Computed values

ScSeCl, V_{Se}⁰ in a sheet, 36-site supercell, all Δμ = 0 relative to the elemental phases
functional: LDA
remark: doubtful: it includes the strain energy of another functional's geometry
E_f: 3.96 eV

Mn2Co5RhAl8 in I4/mmm, No. 139
functional: PBEsol
volume: 11.8 Å³ per atom

Ru2Co2CuAl5 in P4/mmm, No. 123, Ru_{Al}⁰ (next to 6 Al, 4 Cu and 4 Ru), supercell size: 40 atoms
functional: PBEsol
average DOS within approximately ±0.4 eV of the Fermi level: 0.542 states/eV per atom

RuBiSb in P21/c, No. 14, (010)-oriented surface, 6.8 Å thick layer
functional: SCAN+rVV10
E_vac − E_CBM: 4.66 eV

TiAgIn in P63/mmc, No. 194, (11-20)-oriented surface, 7.0 Å thick layer
functional: LDA
calculated energy gap: 0.00 eV

MoVS4 in Cm, No. 8, nanosheet, 1-layer-thick film
functional: r²SCAN
average DOS within approximately ±0.2 eV of the Fermi level: 0.473 states/eV per atom

Na2MnGeO4 in Pc, No. 7, V_{Ge}⁰, supercell size: 32 atoms
functional: HSE06
calculated maximum gap around the Fermi energy: 2.885 eV
calculated gap between the highest occupied and lowest unoccupied levels: 2.885 eV
total spin moment m_s of the cell: 16 μ_B
maximum spin magnetic moment on a single atom: 3.277 μ_B

TaNbC in P3m1, No. 156, (11-20)-oriented surface, 4.7 Å thick layer
functional: PBEsol
average DOS within approximately ±0.2 eV of the Fermi level: 0.825 states/eV per atom

TaNb2AlB8 in P6/mmm, No. 191, vanadium dopant on a tantalum site, sublattice concentration 1/4
functional: MACE-MPA-0 (machine-learned potential)
substitution energy: -0.34 eV

La2InGaO6 in C2/m
functional: rVV10
calculated energy gap: 3.11 eV

YAuSi in Pnma, No. 62, O_{i}⁰, 24-site supercell, all Δμ = 0 relative to the elemental phases
functional: SevenNet-l3i5 (machine-learned potential)
remark: doubtful: it relaxed to a cell whose proportions differ from the given one's by over 8%
E_f: -3.08 eV

ordered Hf0.5Ti0.5Se2 in Imma, No. 74, Se_{i}⁰, 24-site supercell, all Δμ = 0 relative to the elemental phases
functional: r²SCAN+rVV10
remark: doubtful: it includes the strain energy of another functional's geometry
E_f: 3.10 eV